Calculated properties

Within rev-vdW-DF2//r²SCAN+rVV10, the reaction Ru(tmm)(CO)3 → Ru(tmm)(CO)2* + CO (Ru(tmm)(CO)3 = tricarbonyl(trimethylenemethane)ruthenium) at a full inhibitor layer of butanethiol (bound by BuSH + OH* → C4H9S* + H2O; 3.8 per nm²) on model ruthenium native oxide, disordered RuO2 on Ru(0001), OH density 3.8 per nm² (1.57 nm² supercell) (remark: not checked against measurements; its electronic state is in doubt; one patch of a glass that a learned potential made; other bonds change too) is found to have a reaction energy from the separated reactants to the separated products of 2.05 eV.

The reaction Ru(tmm)(CO)3 → Ru(tmm)(CO)2* + CO (Ru(tmm)(CO)3 = tricarbonyl(trimethylenemethane)ruthenium) at a full inhibitor layer of benzoic acid (bound by PhCOOH + NH2* → C7H5O2* + NH3; 4.3 per nm²) on amorphous Si3N4, surface groups: 4.3 NH2/nm² + 4.3 NH/nm² (1.16 nm² slab cell, gas phase at 10 Pa) was studied in transition-state theory on ωB97M-V//r²SCAN+rVV10 (remark: not checked against measurements; from a constrained structure, not a true saddle; its edge-sharing tetrahedra may be unusually reactive; one patch of a glass that a learned potential made; the slab has a lower form; with estimated vibrations), where its log10 of the forward rate constant from the adsorbed state (s⁻¹) at 250 °C equals -35.7.

An O atom (bonded to 2 Ga and 2 Zn; 3.77 Å from the defect) at interstitial H (charge +1; as a hydroxyl; nearest metals Ga at 2.5 Å, Ga at 2.6 Å, In at 2.9 Å, In at 3.3 Å and Zn at 3.5 Å) in a-In–Ga–Zn–O with cation ratio In:Ga:Zn = 1:3:2 was studied in LAK on r²SCAN geometries (remark: such values missed their lab check; a learned potential made the glass; the sign means little, as η is near 1), where its ¹⁷O quadrupole coupling constant (C_Q) equals 2.69 MHz.

Y on Si's site in diamond cubic Si (Fd-3m) (in its lowest form at each charge) was studied in HSE06, where its Ω_rel at q = 0 equals 11.4 Å^3, its lowest (most negative or least positive) strain derivative of the formation energy among defect orientations, (001) biaxial tension, q = 0 equals -122 meV/%, its max. slope of formation energy vs. (001) biaxial tensile strain across orientational variants of the defect, charge 0 equals -70 meV/%, its lowest slope of formation energy vs. tensile strain among defect orientations, uniaxial stress along [110], charge 0 equals -78 meV/% and its rate of change of the formation energy with uniaxial-stress tensile strain along [110], q = 0, highest value over orientations equals -25 meV/%.

Within ωB97X-D3(BJ), the gas-phase ligand exchange Ru(C2H5)Cp(CO)2 + Si2H6 → RuHCp(CO)2 + CH3CH2SiH2SiH3 is found to have an interatomic distance R(Ru-H) of the newly created bond in the first product of 1.58 angstrom, a Ru–H Mayer bond order in the first product (new bond) of 0.82, a Hirshfeld atomic charge of ruthenium in product 1 of 0.26 e, a Si-C bond length in the second product (bond formed by the reaction) of 1.88 angstrom, a MBO(Si–C) for the new bond in the second product of 1.07 and a Hirshfeld (stockholder) charge on the reaction-centre Si of the second product of 0.23 e.

Within harmonic transition-state theory on RPBE//rev-vdW-DF2, the reaction cyclo[C(CH2CH3)(SiH)CHCHCHCH]* → (EtCp)* + SiH* on Si-terminated CoSi2(111) (remark: the barrier may be too low, as DFT didn't follow the whole path) is found to have a 200 °C forward rate constant, log10(k/s⁻¹) of 4.0, a 300 °C forward rate constant, log10(k/s⁻¹) of 5.4, a 400 °C forward rate constant, log10(k/s⁻¹) of 6.4 and a log₁₀(k_−1/s⁻¹), reverse step, per site with θ = 1 for each reacting adsorbate, T = 300 °C of 4.9.

a hole-induced peroxide defect (self-trapped holes, net charge +2) in amorphous In-Ga-Zn oxide of atomic ratio In:Ga:Zn = 4:1:1 (charge +2, as a peroxide ion, with O bonded to In at 2.17 Å, In at 2.29 Å, In at 2.37 Å, and O bonded to Zn at 1.99 Å, In at 2.18 Å) was studied in r2SCAN (remark: a learned potential made the glass), where its oxygen–oxygen bond length equals 1.519 angstrom, its highest harmonic wavenumber of the defect with the host atoms frozen equals 807 cm⁻¹ and its average Bader charge of those O atoms equals -0.70 e.

Within r²SCAN+rVV10, the reaction C6H13S* + H2 → HexSH + H* at a full inhibitor layer of hexanethiol (bound by HexSH + OH* → C6H13S* + H2O; 4.5 per nm²) on a-Al2O3 with a surface OH coverage of 7.2 per nm² (1.11 nm² supercell) (remark: this method missed its lab check on layers' densities and losses; one patch of a glass that a learned potential made; the slab has a lower form) is found to have a TS energy relative to separated reactants of 1.71 eV and a reaction energy from the separated reactants to the separated products of 1.43 eV.

the gas-phase silylation Ru(dmpd)2 + SiH4 → Ru(SiH3)(dmpd) + Hdmpd (Hdmpd: 2,4-dimethyl-1,3-pentadiene, dmpd: 2,4-dimethylpentadienyl) was studied in r²SCAN-D4//ωB97X-D3(BJ) (remark: not checked against measurements), where its Δ_rH(298 K) equals 190.3 kJ/mol.

an O vacancy in the interfacial region of orthorhombic Hf0.5Zr0.5O2(100) on amorphous SiO2 (4.5 Å into the orthorhombic Hf0.5Zr0.5O2 from interface 1, at a site bonded to 2 Hf + 1 Zr, Fermi level at the VBM of orthorhombic Hf0.5Zr0.5O2, against O2 molecules) was studied in r2SCAN (remark: one site in one model; not checked against measurements), where its formation energy (q = +2) equals 0.06 eV, its formation energy (q = +1) equals 3.28 eV and its formation energy (q = 0) equals 6.73 eV.

HfSb2 (P4/nmm) (r2SCAN structure) was studied in HSE06, where its ⟨v_F⟩ equals 8.26 ×10⁵ m/s.

Tetrakis(dimethylamido)hafnium adsorbed on a full inhibitor layer of bis(dimethylamino)dimethylsilane (bound by SiMe2(NMe2)2 → SiC4H12N* + C2H6N*; 1.3 per nm²), less one molecule per cell, on clean TiSi2(001) with the C54 structure (1.57 nm² supercell) was studied in r²SCAN+rVV10 (remark: the slab has a lower form), where its closest Hf···Si contact, Hf of the molecule to Si of the surface equals 2.83 angstrom, its closest N···Ti contact, N of the molecule to Ti of the surface equals 2.13 angstrom, its z(Hf, precursor) − z(top heavy atom, undisturbed layer) equals -0.9 angstrom and its net molecular charge in the adsorbed state (Bader partitioning) equals -0.27 e.

decomposition of adsorbed CH3N(CH)CH to adsorbed CH3NCH and adsorbed CH on the Mo(110) surface was studied in harmonic transition-state theory on optB88-vdW//rev-vdW-DF2 (remark: the same calculation in rev-vdW-DF2 missed its lab check on barriers), where its 200 °C forward rate constant, log10(k/s⁻¹) equals 7.1, its 300 °C forward rate constant, log10(k/s⁻¹) equals 8.3, its 400 °C forward rate constant, log10(k/s⁻¹) equals 9.1 and its log₁₀(k_−1/s⁻¹), reverse step, per site with θ = 1 for each reacting adsorbate, T = 300 °C equals -6.9.

Si-Si oxidation in the Si(SiH3)2(OH)-SiH3 silicon cluster model by H2O2(aq) (etchant conc. 1 M, 2 added explicit waters, alternate to the lowest path located, single-step oxidation mechanism) was studied in ωB97M-V/SMD//B3LYP-D4 (remark: this method missed its lab check), where its Gibbs free energy barrier at 25 °C (largest rise from the reactants or any preceding minimum) equals 111.3 kJ/mol.

An In atom (neighbours O at 2.18, 2.18, 2.23, 2.25, 2.25 and 2.32 Å; nearest metal Ga at 3.05 Å; 2.59 Å from the defect) at interstitial H (charge +1; as a hydroxyl; nearest metals In at 2.6 Å, In at 2.6 Å, In at 2.7 Å, In at 3.1 Å and In at 3.3 Å) in a-In–Ga–Zn–O with cation ratio In:Ga:Zn = 3:1:2 was studied in HSE06 on r²SCAN geometries (remark: such values missed their lab check, which had only other elements; a learned potential made the glass), where its QCC C_Q for In-115 equals 127 MHz and its quadrupolar asymmetry parameter η_Q equals 0.62.

Within transition-state theory on optB88-vdW//r²SCAN+rVV10, the reaction Ru(tmm)(CO)3 → Ru(CO)3* + tmm* (Ru(tmm)(CO)3 = tricarbonyl(trimethylenemethane)ruthenium) on clean (110) surface of tungsten (1.13 nm² slab cell, gas phase at 10 Pa) (remark: r2SCAN+rVV10 missed its lab check on sticking probabilities; a higher saddle may lie on the way; the adsorbed molecule has a nearly broken bond; the product can fall back, so it assumes a further step that takes 1 s; with estimated vibrations) is found to have a log10 of net reaction events per site per second at 150 °C, disregarding competing reactions of 2.8, a log10 of net reaction events per site per second at 250 °C, disregarding competing reactions of 2.5, a log10 of net reaction events per site per second at 350 °C, disregarding competing reactions of 2.1 and a log10 of net reaction events per site per second at 450 °C, disregarding competing reactions of 1.8.

Within r²SCAN + T-matrix and Boltzmann transport, Cr on Ga's site in zinc-blende GaAs (F-43m) (charge -1, 4 unpaired electrons, no free-carrier scattering, 1e20 defects/cm³, 300 K, relaxation-time approximation) (remark: this method missed its lab check on dopants that give free carriers; the defect's scattering is probably a little low; leaves out scattering by the defect's spin or reorientation; rough, as its electronic state depends on the k-points; sensitive to a small gap between the defect's levels) is found to have a frequency below which phonons carry 50% of the heat of 2.7 THz and a MFP at the 50% point of the phonon thermal conductivity accumulation function of 49 nm.

Hf(OMe)4 adsorbed on amorphous SiO2 with 2.1 OSiMe3 and 2.1 OH per nm² (coverage 0.69 per nm², reacted: HfC4H13O4 (with H from the surface, on O)) was studied in rev-vdW-DF2//r²SCAN+rVV10 (remark: not checked against measurements; one small patch, and a learned potential made the glass; counts from the monomer, though the vapour can be largely dimers; the surface is metastable, as it has a lower form; other products may be lower), where its reactive adsorption energy E_ads vs. gas-phase adsorbate (more negative = stronger binding) equals -1.23 eV.

Within PBE0-D3(BJ)/SMD//B3LYP-D4 with 12 explicit outer waters, the proton dissociation step [Ti(OH)(H2O)5]^3+ <=> [TiO(H2O)5]^2+ + H^+ in water (remark: the same calculation in ωB97M-V/SMD missed its lab check; the method's mean absolute error on like measurements is 2.2 log units) is found to have a −log K_a at 25 °C of -3.0.

Co-substituted polar orthorhombic ZrO2 with Co on 9.38% of cation sites and 4.69% of the O sites vacant to compensate it (σ = 0, single SQS configuration, Zr29Co3O61) was studied in HSE06, where its mean strain-clamped static permittivity, electronic plus ionic equals 23.3, its static dielectric constant along the long a axis at fixed strain equals 21.0, its low-frequency dielectric constant along [010], clamped cell equals 23.7 and its static dielectric constant along the polar c axis at fixed strain equals 25.1.

An O atom (bonded to 1 Ga and 2 Zn; to 1 Ga and 3 Zn without the defect; 1.61 Å from the defect) at interstitial H (charge +1; as a hydroxyl; nearest metals Zn at 2.4 Å, Ga at 2.6 Å, Ga at 2.6 Å, Zn at 2.8 Å and Zn at 2.8 Å) in amorphous Ga-Zn-O with Ga:Zn = 5:1 was studied in LAK on r²SCAN geometries (remark: such values missed their lab check; a learned potential made the glass), where its ¹⁷O quadrupole coupling constant (C_Q) equals -2.90 MHz.

Within r²SCAN+rVV10, the reaction C4H10O3P* + H2O → BuPO3H2 + OH* at a full inhibitor layer of butylphosphonic acid (bound by BuPO3H2 + OH* → PC4H10O3* + H2O; 4.7 per nm²) on a-Ta2O5 with a surface OH coverage of 4.7 per nm² (1.27 nm² supercell) (remark: this method missed its lab check on layers' densities and losses; one patch of a glass that a learned potential made; the reference surface relaxed to a lower form; the slab has a lower form) is found to have a ΔE_rxn (separated reactants → adsorbed products) of -0.45 eV, a reaction energy from the separated reactants to the separated products of 1.46 eV and a reaction energy for desorption of the gaseous product of 1.91 eV.

Within RPBE on rescaled r²SCAN geometries, a free-standing (101) nanofilm (thickness 0.37 nm) of copper dialuminide (I4/mcm) (slab of 6 atomic planes cleaved to leave Al 0.34 Å above the underlying Cu plane on each face, conduction along [1-1-1] at 300 K) (remark: not checked against measurements) is found to have a conductance per unit width in the ballistic limit (Fermi energy shifted by -0.2 eV) of 4.99 G₀/nm, a conductance per unit width in the ballistic limit (Fermi energy shifted by -0.1 eV) of 4.36 G₀/nm, a conductance per unit width in the ballistic limit (Fermi energy shifted by +0.1 eV) of 3.91 G₀/nm and a conductance per unit width in the ballistic limit (Fermi energy shifted by +0.2 eV) of 3.46 G₀/nm.

The initial uptake of (cyclopentadienyl)indium with no inhibitor on bare TiN(100) versus amorphous SiO2 with 4.1 OH per nm² (p_precursor = 10 Pa) was studied in transition-state theory on optB88-vdW//r²SCAN+rVV10 (no better than guessing on published processes) (remark: r2SCAN+rVV10 missed its lab check on sticking probabilities; first steps on ideal surfaces, not a film's selectivity; one patch of a glass that a learned potential made; the limits are for a further step that takes 1 s or no time; the reference surface relaxed to a lower form; the slab has a lower form; this approach missed its lab check on selectivity; uptake on TiN(100) may be too low), where its lower limit of log10 of the uptake rate on TiN(100) over that on SiO2 at 150 °C equals -2.9, its lower limit of log10 of the uptake rate on TiN(100) over that on SiO2 at 250 °C equals -4.9, its lower limit of log10 of the uptake rate on TiN(100) over that on SiO2 at 350 °C equals -6.3, its upper bound of the log10 uptake-rate ratio of TiN(100) to SiO2 at 150 °C equals 0.2, its upper bound of the log10 uptake-rate ratio of TiN(100) to SiO2 at 250 °C equals 0.1 and its upper bound of the log10 uptake-rate ratio of TiN(100) to SiO2 at 350 °C equals 0.0.

Within r²SCAN+rVV10, Ag4 cluster adsorbed on clean TiC(100) (most stable configuration found, no reaction with the surface) (remark: this method missed its lab check) is found to have an energy gain per atom on clustering of isolated adatoms (positive if clustering is favorable) of 0.54 eV, an adatom detachment energy (one atom, final state an isolated adatom) of 0.69 eV, a formation energy per atom relative to the bulk metal of 0.81 eV, a binding energy per atom relative to free atoms (positive = bound) of 2.36 eV and a fragmentation energy into adsorbed clusters of 2 and 2 atoms of 1.15 eV.

Within r²SCAN+rVV10, (Ca, Ta) co-doped layered hexagonal AlN with 33.3% Ca and 16.7% Ta on the cation sites, layers held flat (σ = 0, single SQS configuration, Al24Ca16Ta8N48) is found to have an effective coordination number around Al of 4.0, a mean bond length around Al of 1.960 angstrom, an effective coordination number around Ta of 4.6, a mean bond length around Ta of 2.025 angstrom, an effective coordination number around Ca of 4.8 and a mean bond length around Ca of 2.307 angstrom.

the aqueous cleavage of the Y-O bond of Y(OH)F(H2O)-OY(OH)2(H2O) (a cluster model of Y2O3) by OH⁻ (3 further explicit waters, etchant at 1 mol/L, hydrolysis) was studied in PBE0-D3(BJ)/SMD//B3LYP-D4 (remark: this method missed its lab check; the change with temperature is unreliable; the metal has fewer neighbors than in many solids, so may react far more easily than its film; the metal may hold too few waters; ωB97M-V's barriers on metals are below measured ones; forms with a further bridge, which can be much lower, were left out), where its common logarithm of the transition-state theory (TST) rate per bond per second in 1 molar etchant at 80 °C equals 8.0.

Within r²SCAN+rVV10, a Cl atom (bonded to Si of the surface) of reacted GaCl3 (split into Cl2Ga (on Ni and Si) and Cl (on Si)) on bare NiSi(010), in the setting Pnma, whose b is the shortest axis (coverage 0.89 per nm²) (remark: the thin slab distorts; the surface is metastable, as it has a lower form; other products may be lower) is found to have an interatomic distance of the Cl-Si bond (adsorbate to substrate) of 2.08 angstrom and a vertical distance above the highest heavy atom of the adsorbate-free surface of 2.0 angstrom.

An O atom (bonded to 3 In and 1 Ga; 3.15 Å from the defect) at an O vacancy (charge +2; the missing O was bonded to 1 In and 2 Ga; nearest metals Ga at 1.9 Å, In at 2.5 Å, Ga at 2.7 Å, In at 3.4 Å and Ga at 3.5 Å) in amorphous In-Ga-O with In:Ga = 1:1 was studied in HSE06 on r²SCAN geometries (remark: such values missed their lab check; a learned potential made the glass; includes a lasting rearrangement of the glass; the sign means little, as η is near 1), where its ¹⁷O quadrupole coupling constant (C_Q) equals -3.06 MHz.

Within HSE06 ΔSCF, an O atom (bonded to 1 H at 0.98 Å, 1 Ga at 1.88 Å and 1 Zn at 2.02 Å; bonded to the added H; 2.2 Å into the amorphous InGaZnO4 from the interface) at Si on Ga's site with added H (charge +2; 2.2 Å into the amorphous InGaZnO4 from the interface) in a stack of amorphous Al2O3 film on amorphous InGaZnO4 (remark: atoms' shifts narrowly missed their lab check; one small model of the interface; includes a wider rearrangement of the stack) is found to have a defect-induced shift in the O 1s binding energy of the same atom of 1.86 eV.

Within r²SCAN+rVV10, the reaction O-H* + Hf(NMe2)4 → O-Hf(NMe2)3* + HNMe2 (Hf(NMe2)4 = tetrakis(dimethylamido)hafnium) at a full inhibitor layer of (dimethylamino)trimethylsilane (bound by SiMe3(NMe2) + H* → SiC3H9* + C2H7N; 3.4 per nm²), less one molecule per cell, on a-TiO2 with a surface OH coverage of 4.1 per nm² (1.46 nm² supercell) (remark: not checked against measurements; one patch of a glass that a learned potential made) is found to have a TS energy relative to separated reactants of -0.94 eV, an E_a from the adsorbed state of 0.01 eV, a ΔE_TS, inhibited minus uninhibited surface, each at its best site of 1.24 eV, a ΔE_rxn (separated reactants → adsorbed products) of -2.15 eV and a reaction energy from the separated reactants to the separated products of -1.40 eV.

gaseous HfCp2(OH)2⁺ (doublet, cation of: bis(cyclopentadienyl)dihydroxohafnium) was studied in ωB97X-D3(BJ), where its highest Hirshfeld spin population on one cyclopentadienyl ligand equals 0.76 and its Hirshfeld spin population on each OH ligand equals 0.03.